DFT results

According to RPBE, cubic perovskite strontium tin oxide (remark: doubtful: it includes the strain energy of another functional's geometry) has an enthalpy of formation of -1.93 eV/atom.

At the PBE+U level, CoF9RbZn3 [No. 1] shows an enthalpy of formation of -2.58 eV/atom.